crystal, symmetry, case, method, result
V2P, Pnma, "(100) surface, ending in V over V and, on the other side, ending in V over 2 P", r²SCAN, mean surface energy 2.61 J/m²; mean tensile surface stress averaged over directions 2.0 N/m
Al1 Pd5 Si1(001), P4/mmm, "2 Pd termination above Si and, on the other side, PdAl termination above 2 Pd", r²SCAN, mean surface energy 1.53 J/m²; mean tensile surface stress averaged over directions 2.3 N/m
Mn3 P4 Ru3 Zn1(10-10), P-6m2, "Zn termination above 2 Ru and, on the other side, Mn termination above 2 P", r²SCAN, mean surface energy 1.53 J/m²; mean tensile surface stress averaged over directions 2.3 N/m
NiTa3S6, P6322, "(0001) surface, ending in Ni over 3 S and, on the other side, ending in 3 S over 3 Ta", r²SCAN, mean surface energy 0.56 J/m²; mean tensile surface stress averaged over directions -0.3 N/m
La1 Ru3 Si2(10-10), P6/mmm, "Si termination above 2 Ru and, on the other side, LaRu termination above Si", r²SCAN, mean surface energy 2.20 J/m²; mean tensile surface stress averaged over directions 0.7 N/m
Pu2C3-type lanthanum sesquicarbide(211), -, "La termination above C and C and, on the other side, La termination above La and C", r²SCAN, mean surface energy 0.89 J/m²; mean tensile surface stress averaged over directions 0.7 N/m
YAg2CuF8, P-1, "(011) surface, ending in F over Cu and, on the other side, ending in AgF over F", r²SCAN, mean surface energy 0.40 J/m²; mean tensile surface stress averaged over directions 1.0 N/m
Bi1 Ni2 Y5(110), I4/mcm, "half a plane of Y termination above Y2Bi2 and, on the other side, half a plane of Y termination above Ni", r²SCAN, mean surface energy 1.09 J/m²; mean tensile surface stress averaged over directions 1.0 N/m
Ca1 Zn5(10-10), P6/mmm, "half a plane of Zn termination above 2 Zn and, on the other side, half a plane of Zn termination above CaZn", r²SCAN, mean surface energy 1.12 J/m²; mean tensile surface stress averaged over directions 0.5 N/m
Ca1 In1 Sr1 Zn1(100), F-43m, "ZnIn termination above SrCa and, on the other side, SrCa termination above ZnIn", r²SCAN, mean surface energy 0.89 J/m²; mean tensile surface stress averaged over directions 0.4 N/m
Co1 La8 Rh2 Ru1(010), P2/m, "half a plane of La2Rh termination above La2Co and, on the other side, half a plane of La2Rh termination above La2Ru", r²SCAN, mean surface energy 0.92 J/m²; mean tensile surface stress averaged over directions 0.7 N/m
Al2 Fe1 Ni1(100), P4/mmm, "NiAl termination above FeAl and, on the other side, FeAl termination above NiAl", r²SCAN, mean surface energy 2.09 J/m²; mean tensile surface stress averaged over directions 1.9 N/m
C1 O1 Ti2(0001), R3m, half a plane of O termination above Ti, r²SCAN, mean surface energy 1.93 J/m²; mean tensile surface stress averaged over directions -1.4 N/m
Sc6 Y1 Zr1(10-11), P-6m2, "ScZr termination above YSc and, on the other side, 2 Sc termination above 2 Sc and YSc", r²SCAN, mean surface energy 1.32 J/m²; mean tensile surface stress averaged over directions 0.8 N/m
LaMnCuGe2, I-4m2, "(001) surface, ending in La over Ge and, on the other side, ending in Ge over MnCu", r²SCAN, mean surface energy 1.39 J/m²; mean tensile surface stress averaged over directions 0.3 N/m
Y8C3N, R-3m, "(01-15) surface, ending in 2 Y over 2 C and, on the other side, ending in 2 Y over CN", r²SCAN+rVV10, mean surface energy 1.18 J/m²; mean tensile surface stress averaged over directions 0.9 N/m
Eu2Co12P7, P-6, "(10-10) surface, ending in CoP over Co and, on the other side, ending in Co over P and Eu", r²SCAN, mean surface energy 1.65 J/m²; mean tensile surface stress averaged over directions 0.9 N/m
O13 Sr2 Ti6(100), C2/m, "O termination above Sr and, on the other side, Sr termination above O", r²SCAN+U, mean surface energy 0.97 J/m²; filled surface states above valence top 0.38 eV; mean tensile surface stress averaged over directions 0.7 N/m
V4GaAlN2, P-6m2, "(10-10) surface, ending in Al (out of V2Al) over 2 V (out of V2Ga) and 2 N and, on the other side, ending in Ga (out of V2Ga) over 2 V (out of V2Al) and 2 N", r²SCAN, mean surface energy 1.73 J/m²; mean tensile surface stress averaged over directions 1.8 N/m
Al1 O1 Sc3(100), Pm-3m, "Sc2O termination above ScAl and, on the other side, ScAl termination above Sc2O", r²SCAN, mean surface energy 1.31 J/m²; mean tensile surface stress averaged over directions 2.1 N/m
Ge3 Y2(101), Immm, "Ge termination above Y and, on the other side, Y termination above 2 Ge", r²SCAN, mean surface energy 1.06 J/m²; mean tensile surface stress averaged over directions 1.0 N/m
B2 Mo1 Ni1 W1(001), Imm2, "NiB2 termination above Mo and, on the other side, W termination above Mo", r²SCAN, mean surface energy 3.76 J/m²; mean tensile surface stress averaged over directions 3.5 N/m
Co1 Ni7(10-10), P-6m2, "2 Ni termination above 2 Ni and 2 Ni and, on the other side, CoNi termination above 2 Ni", r²SCAN, mean surface energy 2.19 J/m²; mean tensile surface stress averaged over directions 1.7 N/m
Ge5 Rh9 Y4(10-14), R-3m, "half a plane of Y termination above Ge and, on the other side, half a plane of Y termination above Y and RhGe", r²SCAN, mean surface energy 1.64 J/m²; mean tensile surface stress averaged over directions 1.8 N/m